r2SCAN on HSE06 geometries predicts that a defect pair of a substitutional zinc impurity at the gallium site and a substitutional zinc impurity at the gallium site in monoclinic Ga2O3 (charge -1, spin 1/2, on the Ga site with 4 O at a mean 1.84 Å and the Ga site with 4 O at a mean 1.84 Å, about Cs symmetry, nucleus: O with 1 Ga at 1.97 Å and 2 Zn at 1.99 Å, with the most spin) (remark: in a test radical the isotropic part was over 25% off the all-electron value) has a ¹⁷O hyperfine coupling (Axx + Ayy + Azz)/3 of -105 MHz and a uniaxial hyperfine constant b of the oxygen-17 nucleus (A∥ = a + 2b) of -114 MHz. ωB97M-V//ωB97X-D3(BJ) predicts that gaseous NbCl4(SMe2) (name: tetrachloro(dimethyl sulfide)niobium) (remark: not checked against measurements) has an adiabatic ionization potential of 7.42 eV. r2SCAN meta-GGA gives an additional nickel atom in the amorphous InGaZnO4 matrix (in charge state +2, mean value across supercells) (remark: a learned potential made the glass) a Bader net charge qB of Ni at the initial site of the migration path of 1.27 e, a total spin magnetic moment at the initial NEB endpoint of 2 μ_B, a d_min(Ni–X), X = any atom, migration initial state of 1.99 angstrom and a deformation energy of the glass, initial site of the hop of 2.72 eV. r2SCAN ΔSCF predicts that a Ga atom (with a share of the trapped electrons; neighbours O at 1.94, 1.95, 2.03 and 2.05 Å; nearest metal Ga at 2.47 Å; 2.64 Å from the defect) at interstitial H (charge -1; as a hydroxyl; nearest metals Zn at 2.4 Å, Zn at 2.5 Å, Ga at 2.6 Å, Zn at 2.7 Å and Ga at 2.9 Å) in amorphous Ga-Zn oxide (Ga:Zn = 1:1) (remark: not checked against measurements; a learned potential made the glass; metals trap two of the electrons; without the cell's charged background, about 0.2 eV higher per unit of positive charge) has a Ga 2p BE shift vs. mean Ga BE of the defect-free film of -0.44 eV. DD-PBE0 on HSE06 geometries predicts that a defect pair of a substitutional yttrium impurity at the aluminum site and the aluminum vacancy in AlN (charge -1, spin 1, about Cs symmetry, nucleus: Al with 4 N at 1.86 to 1.89 Å, 1.86 Å from the atom with the most spin, mean of 2 alike) (remark: the isotropic part lacks core polarization) has a ²⁷Al isotropic hyperfine coupling constant of -14.0 MHz and a ²⁷Al dipolar hyperfine coupling b (A∥ = a_iso + 2b) of 0.44 MHz. RPBE//rev-vdW-DF2 gives atomic O adsorbed on Mo(321) precovered with 1.8 acac per nm² (1.67 nm² cell, acac: acetylacetonate) (remark: the same calculation in rev-vdW-DF2 missed its lab check on clean surfaces; the layer has a lower arrangement that the search missed) an E_form using H2O gas and H2 gas as references of -1.54 eV. DFT (PBEsol) predicts that the band of the rock of CH3 bonded to N (the 2nd highest in wavenumber of 3 such; 3 modes per cell) at the reacting site after the step Mg-O-H* + Hf(NMe2)4 → Mg-O-Hf(NMe2)3* + HNMe2 (earlier: MgCp2 binds at O-H and loses Cp as CpH, then H2O replaces the grafted group's Cp with OH, releasing CpH) on α-cristobalite SiO2(101) surface with 4.9 single silanol groups per nm² (A_cell = 1.6 nm²) (remark: not checked against measurements; the product may have lower forms; rough, from few k-points) has an infrared intensity per cell, sum of the two in-plane polarizations of 8.0 km/mol. PBEsol on HSE06 geometries gives a substitutional rhodium impurity at the zirconium site in monoclinic O2Zr (charge -2, spin 1/2, about C1 symmetry, nucleus: O with 2 Zr at 2.00 to 2.11 Å and 1 Rh at 2.15 Å, 2.15 Å from the atom with the most spin) (remark: this charge is never the stable one) a ¹⁷O hyperfine coupling (Axx + Ayy + Azz)/3 of -26.7 MHz, a uniaxial hyperfine constant b of the oxygen-17 nucleus (A∥ = a + 2b) of -3.37 MHz, an oxygen-17 quadrupole coupling constant (QCC) of -3.29 MHz and a local spin population from Voronoi analysis of 0.024 electrons.